First-principles data

Within r²SCAN+rVV10, niobium on the nitrogen site in freestanding monolayer h-BN (remark: such values missed their lab check) is found to have a transition level above valence band (+2/+1) of -1.68 eV and a transition level relative to the vacuum level (+2/+1) of -7.72 eV. Within HSE06 hybrid DFT, I on Se's site in Ge4SeS3 (space group P-1) (an ordered alloy) (remark: this method missed its lab check) is found to have a transition level above valence band (+1/-1) of 1.44 eV and a transition level below conduction band (+1/-1) of 0.19 eV. Carbon incorporated on the nitrogen sublattice paired with zinc incorporated on the aluminum sublattice in wurtzite aluminum nitride (space group P6_3mc) (global-minimum configuration found for each charge state) was studied in r2SCAN meta-GGA (remark: the pair may not be bound; not checked against measurements), where its transition level above valence band (-1/-2) equals 2.48 eV, its pressure coefficient of the transition level's height above the valence band (-1/-2) equals 8 meV/GPa and its pressure coefficient of the transition level's depth below the conduction band (-1/-2) equals 34 meV/GPa. Te on Sb's site in Al2SbAs (space group P-4m2) (an ordered alloy) was studied in HSE06 + a hydrogenic model with r²SCAN's band mass (remark: spin-orbit coupling matters here, and is left out; this method missed its lab check), where its transition level above valence band (+1/0) equals 1.32 eV and its transition level below conduction band (+1/0) equals 0.02 eV. Within HSE06 hybrid DFT, Fe on Zr's site in HfZrO4 (space group P-1) (an ordered alloy) (remark: less sure for a partly filled d or f shell; the host's gap may be too narrow; this method missed its lab check) is found to have a transition level above valence band (-1/-2) of 3.47 eV and a transition level below conduction band (-1/-2) of 1.97 eV. Within r²SCAN+rVV10 with HSE06 band edges, interstitial Au in 3R-MoS2 (space group R3m) (remark: a lower state may be missing; spin-orbit coupling matters here, and is left out; less sure for a partly filled d or f shell; may be too deep; only probably shallow) is found to have a transition level above valence band (+1/0) of 1.30 eV and a transition level below conduction band (+1/0) of 0.13 eV. Technetium incorporated on the aluminum sublattice in sapphire (alumina) (M_tot = 1 μ_B at q = +3, M_tot = 2 μ_B at q = +2) was studied in HSE06 hybrid DFT, where its transition level above valence band (+3/+2) equals 0.31 eV and its transition level below conduction band (+3/+2) equals 7.81 eV. Within HSE06 hybrid DFT, tantalum in an interstitial position in rhombohedral lanthanum aluminate (space group R-3c) (remark: a lower state may be missing; spin-orbit coupling matters here, and is left out; less sure for a partly filled d or f shell; r2SCAN misplaces the host's 4f levels; the host's gap may be too narrow; this method missed its lab check) is found to have a transition level above valence band (+2/+1) of 3.92 eV and a transition level below conduction band (+2/+1) of 1.56 eV. Within r²SCAN+rVV10, Pd interstitial within a freestanding 2H-MoSe2 monolayer (remark: the same atoms are lower as another defect; such values missed their lab check) is found to have a transition level above valence band (0/-1) of 1.42 eV, a transition level below conduction band (0/-1) of 0.15 eV, a transition level relative to the vacuum level (0/-1) of -4.16 eV, a transition level above valence band (-1/-2) of 2.12 eV, a transition level below conduction band (-1/-2) of -0.55 eV and a transition level relative to the vacuum level (-1/-2) of -3.46 eV. Cr on Zn's site in zinc-blende ZnS (space group F-43m) (in its lowest form at each charge) was studied in r2SCAN meta-GGA (remark: not checked against measurements), where its transition level above valence band (+1/0) equals 0.77 eV, its pressure coefficient of the transition level's height above the valence band (+1/0) equals -2 meV/GPa and its pressure coefficient of the transition level's depth below the conduction band (+1/0) equals 61 meV/GPa. Measurements on ZnS (phase not stated) find a defect level above the valence band of 1 eV (for Cr, single donor (0/+)). Within HSE06 hybrid DFT, tin incorporated on the yttrium sublattice in bixbyite yttrium oxide (on Y bonded to 6 O at 2.28 Å on average, magnetization 1 μB per cell at charge -2 and 0 μB per cell at charge -3) (remark: one charge is never the lowest (negative U)) is found to have a transition level above valence band (-2/-3) of 5.30 eV and a transition level below conduction band (-2/-3) of 0.36 eV. Within DD-RSH-CAM + a hydrogenic model with r²SCAN's band mass, gadolinium incorporated on the magnesium sublattice in MgZn7Se8 (space group F-43m) (alloy with an ordered atomic arrangement) (remark: this method missed its lab check; 4f levels left out) is found to have a transition level above valence band (+1/0) of 3.18 eV and a transition level below conduction band (+1/0) of 0.02 eV. Within r²SCAN with HSE06 band edges, bismuth incorporated on the gallium sublattice in Ga7AlAs8 (space group F-43m) (ordered alloy, Wyckoff position 4a, coordinated by 4 As at an average distance of 2.46 Å) (remark: spin-orbit coupling matters here, and is left out) is found to have a transition level above valence band (+1/0) of 0.83 eV and a transition level below conduction band (+1/0) of 0.65 eV. Nitrogen incorporated on the oxygen sublattice paired with niobium incorporated on the tin sublattice in cassiterite (tin dioxide) (global-minimum configuration found for each charge state) was studied in HSE06 hybrid DFT (remark: the pair may not be bound; its two charges lie on unlike sites or axes; not checked against measurements), where its transition level above valence band (+1/0) equals 1.40 eV, its pressure coefficient of the transition level's height above the valence band (+1/0) equals -6 meV/GPa and its pressure coefficient of the transition level's depth below the conduction band (+1/0) equals 61 meV/GPa. Within r²SCAN+rVV10+SOC, free-standing GaS monolayer with an Pd adatom (remark: the same atoms are lower as another defect; such values missed their lab check) is found to have a transition level above valence band (0/-1) of 2.45 eV, a transition level below conduction band (0/-1) of 0.35 eV and a transition level relative to the vacuum level (0/-1) of -4.04 eV. Within HSE06 hybrid DFT, phosphorus incorporated on the silicon sublattice paired with tin incorporated on the silicon sublattice in alpha-quartz silica (M_tot = 0 μ_B at q = +1, M_tot = 1 μ_B at q = 0) is found to have a transition level above valence band (+1/0) of 4.89 eV and a transition level below conduction band (+1/0) of 2.94 eV. Within DD-PBE0 on r²SCAN geometries, an extra Y atom in amorphous sp²-bonded BN (mean over cells' lowest sites) (remark: not checked against measurements; the glass is a bond-switching model; a charge between them is left out, as it didn't stay on the guest) is found to have a transition level above valence band (+3/+1) of 1.57 eV. Within HSE06 on r²SCAN geometries, a single interstitial Ni atom in a-HfSiO4 (energetically preferred site of each cell, arithmetic mean over cells) (remark: not checked against measurements; a learned potential made the glass) is found to have a transition level above valence band (+2/+1) of 3.01 eV, a transition level above valence band (+1/0) of 4.58 eV and a transition level above valence band (0/-1) of 4.71 eV. Within r²SCAN with HSE06 band edges + a polaron self-interaction correction, scandium incorporated on the zinc sublattice in MgZn3Se4 (space group P-43m) (alloy with an ordered atomic arrangement) (remark: less sure for a partly filled d or f shell; the host's gap may be too narrow; this method missed its lab check) is found to have a transition level above valence band (+1/0) of 2.31 eV and a transition level below conduction band (+1/0) of 0.33 eV. an adatom of Ti on free-standing monolayer WS2 (2H) under 2% biaxial tension was studied in rev-vdW-DF2 (remark: such values missed their lab check), where its transition level above valence band (+2/+1) equals -0.26 eV, its transition level below conduction band (+2/+1) equals 1.71 eV, its transition level relative to the vacuum level (+2/+1) equals -6.12 eV, its transition level above valence band (+1/0) equals -0.04 eV, its transition level below conduction band (+1/0) equals 1.49 eV and its transition level relative to the vacuum level (+1/0) equals -5.91 eV. Cobalt incorporated on the silicon sublattice in Si2N2O (disilicon dinitride oxide) (space group Cmc2_1) (M_tot = 4 μ_B at q = -1, M_tot = 3 μ_B at q = -2) was studied in HISS (remark: this method missed its lab check), where its transition level above valence band (-1/-2) equals 3.76 eV and its transition level below conduction band (-1/-2) equals 3.67 eV. an interstitial Fe solute atom in hydrogen-containing amorphous silicon nitride (SiN:H, 20% H) (energetically preferred site of each cell, arithmetic mean over cells) was studied in DD-PBE0 on r²SCAN geometries (remark: not checked against measurements; the glass is a bond-switching model; the guest binds to a flaw of the glass in some cells; this method may prefer other sites), where its transition level above valence band (+2/0) equals 2.65 eV. Interstitial W in cubic Sc2O3 (space group Ia-3) was studied in DD-RSH-CAM (remark: a lower state may be missing; spin-orbit coupling matters here, and is left out; less sure for a partly filled d or f shell; a charge may not be stable; the host's gap may be too wide; this method missed its lab check), where its transition level above valence band (+3/+2) equals 4.03 eV, its transition level below conduction band (+3/+2) equals 3.25 eV, its transition level above valence band (+2/+1) equals 4.23 eV and its transition level below conduction band (+2/+1) equals 3.04 eV. Within r2SCAN meta-GGA, calcium incorporated on the gallium sublattice paired with a gallium self-interstitial in wurtzite gallium nitride (global-minimum configuration found for each charge state) (remark: one charge would lose its carrier to a band; not checked against measurements) is found to have a transition level above valence band (+2/0) of 2.47 eV, a pressure coefficient of the transition level's height above the valence band (+2/0) of 25 meV/GPa and a pressure coefficient of the transition level's depth below the conduction band (+2/0) of 11 meV/GPa.